Relaxed structures from a DFT study of SrF2 (Fm-3m); fluorite-type structure, in shear on (001) along [110]

They can include metastable forms, forms that only their symmetry keeps from distorting, and reference structures, such as a clean host or a free molecule. Many lattices were held, and may come from another functional.

The crystal (SrF2), relaxed in r2SCAN with its shear strain held at 1.4% and its other strains free:
{"group": "C2/m", "cell": {"a": 7.043, "b": 4.093, "c": 4.093, "beta": 124.73}, "sites": [["F", "4i", 0.2499, 0.5, 0.2518], ["Sr", "2a", 0, 0, 0]]}

The crystal (SrF2), relaxed in r2SCAN with its shear strain held at 3.5% and its other strains free:
{"group": "C2/m", "cell": {"a": 6.975, "b": 4.094, "c": 4.093, "beta": 123.9}, "sites": [["F", "4i", 0.2497, 0.5, 0.2544], ["Sr", "2a", 0, 0, 0]]}

The crystal (SrF2), relaxed in r2SCAN with its shear strain held at 7% and its other strains free:
{"group": "C2/m", "cell": {"a": 6.866, "b": 4.098, "c": 4.09, "beta": 122.46}, "sites": [["F", "4i", 0.2484, 0.5, 0.2578], ["Sr", "2a", 0, 0, 0]]}

The crystal (SrF2), relaxed in r2SCAN with its shear strain held at 10.5% and its other strains free:
{"group": "C2/m", "cell": {"a": 6.762, "b": 4.104, "c": 4.086, "beta": 120.96}, "sites": [["F", "4i", 0.2465, 0.5, 0.2605], ["Sr", "2a", 0, 0, 0]]}

The crystal (SrF2), relaxed in r2SCAN with its shear strain held at 14% and its other strains free:
{"group": "C2/m", "cell": {"a": 6.665, "b": 4.111, "c": 4.081, "beta": 119.38}, "sites": [["F", "4i", 0.2439, 0.5, 0.2627], ["Sr", "2a", 0, 0, 0]]}

The crystal (SrF2), relaxed in r2SCAN with its shear strain held at 17.5% and its other strains free:
{"group": "C2/m", "cell": {"a": 6.578, "b": 4.119, "c": 4.073, "beta": 117.72}, "sites": [["F", "4i", 0.2404, 0.5, 0.2639], ["Sr", "2a", 0, 0, 0]]}

The crystal (SrF2), relaxed in r2SCAN with its shear strain held at 21% and its other strains free:
{"group": "C2/m", "cell": {"a": 6.502, "b": 4.126, "c": 4.062, "beta": 115.96}, "sites": [["F", "4i", 0.2359, 0.5, 0.2645], ["Sr", "2a", 0, 0, 0]]}

The crystal (SrF2), relaxed in r2SCAN with its shear strain held at 24.5% and its other strains free:
{"group": "C2/m", "cell": {"a": 6.442, "b": 4.131, "c": 4.048, "beta": 114.09}, "sites": [["F", "4i", 0.2306, 0.5, 0.2642], ["Sr", "2a", 0, 0, 0]]}

The crystal (SrF2), relaxed in r2SCAN with its shear strain held at 31.5% and its other strains free:
{"group": "C2/m", "cell": {"a": 6.398, "b": 4.108, "c": 4.042, "beta": 110.3}, "sites": [["F", "4i", 0.2193, 0.5, 0.2591], ["Sr", "2a", 0, 0, 0]]}

The crystal (SrF2), relaxed in r2SCAN with its shear strain held at 28% and its other strains free:
{"group": "C2/m", "cell": {"a": 6.409, "b": 4.123, "c": 4.042, "beta": 112.2}, "sites": [["F", "4i", 0.2251, 0.5, 0.2622], ["Sr", "2a", 0, 0, 0]]}

The crystal (SrF2), relaxed in PBEsol with its shear strain held at 1.4% and its other strains free:
{"group": "C2/m", "cell": {"a": 7.01, "b": 4.074, "c": 4.074, "beta": 124.73}, "sites": [["F", "4i", 0.25, 0.5, 0.2517], ["Sr", "2a", 0, 0, 0]]}

The crystal (SrF2), relaxed in PBEsol with its shear strain held at 3.5% and its other strains free:
{"group": "C2/m", "cell": {"a": 6.943, "b": 4.075, "c": 4.074, "beta": 123.9}, "sites": [["F", "4i", 0.2497, 0.5, 0.2542], ["Sr", "2a", 0, 0, 0]]}

The crystal (SrF2), relaxed in PBEsol with its shear strain held at 7% and its other strains free:
{"group": "C2/m", "cell": {"a": 6.834, "b": 4.077, "c": 4.072, "beta": 122.47}, "sites": [["F", "4i", 0.2486, 0.5, 0.2574], ["Sr", "2a", 0, 0, 0]]}

The crystal (SrF2), relaxed in PBEsol with its shear strain held at 10.5% and its other strains free:
{"group": "C2/m", "cell": {"a": 6.731, "b": 4.082, "c": 4.069, "beta": 120.98}, "sites": [["F", "4i", 0.2467, 0.5, 0.26], ["Sr", "2a", 0, 0, 0]]}

The crystal (SrF2), relaxed in PBEsol with its shear strain held at 14% and its other strains free:
{"group": "C2/m", "cell": {"a": 6.64, "b": 4.087, "c": 4.066, "beta": 119.41}, "sites": [["F", "4i", 0.244, 0.5, 0.2619], ["Sr", "2a", 0, 0, 0]]}

The crystal (SrF2), relaxed in PBEsol with its shear strain held at 17.5% and its other strains free:
{"group": "C2/m", "cell": {"a": 6.558, "b": 4.091, "c": 4.063, "beta": 117.77}, "sites": [["F", "4i", 0.2407, 0.5, 0.2629], ["Sr", "2a", 0, 0, 0]]}

The crystal (SrF2), relaxed in PBEsol with its shear strain held at 21% and its other strains free:
{"group": "C2/m", "cell": {"a": 6.489, "b": 4.093, "c": 4.06, "beta": 116.06}, "sites": [["F", "4i", 0.2366, 0.5, 0.263], ["Sr", "2a", 0, 0, 0]]}

The crystal (SrF2), relaxed in PBEsol with its shear strain held at 24.5% and its other strains free:
{"group": "C2/m", "cell": {"a": 6.435, "b": 4.093, "c": 4.058, "beta": 114.29}, "sites": [["F", "4i", 0.2317, 0.5, 0.262], ["Sr", "2a", 0, 0, 0]]}

The crystal (SrF2), relaxed in PBEsol with its shear strain held at 28% and its other strains free:
{"group": "C2/m", "cell": {"a": 6.41, "b": 4.078, "c": 4.068, "beta": 112.52}, "sites": [["F", "4i", 0.2267, 0.5, 0.2591], ["Sr", "2a", 0, 0, 0]]}

The crystal (SrF2), relaxed in PBEsol with its shear strain held at 31.5% and its other strains free:
{"group": "C2/m", "cell": {"a": 6.408, "b": 4.057, "c": 4.094, "beta": 110.83}, "sites": [["F", "4i", 0.2216, 0.5, 0.2545], ["Sr", "2a", 0, 0, 0]]}

The crystal (SrF2), relaxed in PBEsol with its shear strain held at 29.75% and its other strains free:
{"group": "C2/m", "cell": {"a": 6.407, "b": 4.068, "c": 4.08, "beta": 111.67}, "sites": [["F", "4i", 0.2242, 0.5, 0.2569], ["Sr", "2a", 0, 0, 0]]}

The crystal (SrF2), relaxed in PBEsol with its shear strain held at 26.5% and its other strains free:
{"group": "C2/m", "cell": {"a": 6.42, "b": 4.082, "c": 4.067, "beta": 113.31}, "sites": [["F", "4i", 0.229, 0.5, 0.2602], ["Sr", "2a", 0, 0, 0]]}

The crystal (SrF2), relaxed in RPBE with its shear strain held at 1.4% and its other strains free:
{"group": "C2/m", "cell": {"a": 7.259, "b": 4.218, "c": 4.219, "beta": 124.73}, "sites": [["F", "4i", 0.2499, 0.5, 0.251], ["Sr", "2a", 0, 0, 0]]}

The crystal (SrF2), relaxed in RPBE with its shear strain held at 3.5% and its other strains free:
{"group": "C2/m", "cell": {"a": 7.189, "b": 4.219, "c": 4.219, "beta": 123.9}, "sites": [["F", "4i", 0.2497, 0.5, 0.2525], ["Sr", "2a", 0, 0, 0]]}

The crystal (SrF2), relaxed in RPBE with its shear strain held at 7% and its other strains free:
{"group": "C2/m", "cell": {"a": 7.083, "b": 4.218, "c": 4.225, "beta": 122.51}, "sites": [["F", "4i", 0.2488, 0.5, 0.2542], ["Sr", "2a", 0, 0, 0]]}

The crystal (SrF2), relaxed in RPBE with its shear strain held at 10.5% and its other strains free:
{"group": "C2/m", "cell": {"a": 6.987, "b": 4.215, "c": 4.235, "beta": 121.1}, "sites": [["F", "4i", 0.2473, 0.5, 0.2551], ["Sr", "2a", 0, 0, 0]]}

The crystal (SrF2), relaxed in RPBE with its shear strain held at 14% and its other strains free:
{"group": "C2/m", "cell": {"a": 6.904, "b": 4.21, "c": 4.251, "beta": 119.65}, "sites": [["F", "4i", 0.2451, 0.5, 0.255], ["Sr", "2a", 0, 0, 0]]}

The crystal (SrF2), relaxed in RPBE with its shear strain held at 17.5% and its other strains free:
{"group": "C2/m", "cell": {"a": 6.836, "b": 4.2, "c": 4.275, "beta": 118.21}, "sites": [["F", "4i", 0.2425, 0.5, 0.2537], ["Sr", "2a", 0, 0, 0]]}

The crystal (SrF2), relaxed in RPBE with its shear strain held at 21% and its other strains free:
{"group": "C2/m", "cell": {"a": 6.787, "b": 4.184, "c": 4.313, "beta": 116.8}, "sites": [["F", "4i", 0.2394, 0.5, 0.251], ["Sr", "2a", 0, 0, 0]]}

The crystal (SrF2), relaxed in RPBE with its shear strain held at 24.5% and its other strains free:
{"group": "C2/m", "cell": {"a": 6.755, "b": 4.163, "c": 4.361, "beta": 115.42}, "sites": [["F", "4i", 0.2359, 0.5, 0.247], ["Sr", "2a", 0, 0, 0]]}

The crystal (SrF2), relaxed in RPBE with its shear strain held at 21.88% and its other strains free:
{"group": "C2/m", "cell": {"a": 6.777, "b": 4.179, "c": 4.324, "beta": 116.46}, "sites": [["F", "4i", 0.2386, 0.5, 0.2501], ["Sr", "2a", 0, 0, 0]]}

The crystal (SrF2), relaxed in RPBE with its shear strain held at 28% and its other strains free:
{"group": "C2/m", "cell": {"a": 6.746, "b": 4.135, "c": 4.436, "beta": 114.2}, "sites": [["F", "4i", 0.2325, 0.5, 0.2415], ["Sr", "2a", 0, 0, 0]]}

The crystal (SrF2), relaxed in RPBE with its shear strain held at 22.75% and its other strains free:
{"group": "C2/m", "cell": {"a": 6.768, "b": 4.174, "c": 4.337, "beta": 116.13}, "sites": [["F", "4i", 0.2377, 0.5, 0.2492], ["Sr", "2a", 0, 0, 0]]}
